Calculated properties

monoclinic nickel dichromate [No. 15] | r2SCAN+U | shear modulus: 34 GPa | Young's modulus: 85 GPa
triclinic IrLaO5 [No. 2] | r²SCAN | shear modulus: 31 GPa | Young's modulus: 81 GPa
ScTaAl2 [P4/mmm] | r²SCAN | bulk modulus: 117 GPa
Ti2NbMo2ReRu [Pnma] | r²SCAN | formation energy: -0.42 eV/atom